Calculated properties

Q: What does ωB97X-D3(BJ) give for the gas-phase ligand-exchange reaction VCl₄ + AlH₃ → VHCl₃ + AlH₂Cl?
A: The length of the first reactant's vanadium–chlorine bond undergoing reaction is 2.12 Å, the Mayer bond order of the reacting V-Cl bond in the first reactant is 1.20, the V partial charge in the first reactant (Hirshfeld scheme) is 0.34 e, the Al–H interatomic distance for the bond undergoing reaction in the second reactant is 1.59 Å, the Mayer's bond order for the reacting aluminum-hydrogen bond in the second-listed reactant is 0.95 and the charge on the aluminum centre in the second reactant by Hirshfeld partitioning is 0.49 e.

Q: What does ωB97X-D3(BJ) give for the gas-phase silylation TS for VOCl₃ + Si₂H₆ → VO(SiH₃)Cl₂ + SiH₃Cl (via the spin-singlet route)?
A: The bond-breaking V···Cl distance is 2.42 Å, the Mayer bond order (MBO) of the V–Cl bond being broken is 0.58, the breaking-bond distance r(Si–Si) is 2.60 Å, the Mayer BO (Si-Si, breaking) is 0.38, the V-Si distance (forming bond) is 2.59 Å and the Mayer bond order of the developing vanadium–silicon bond is 0.68.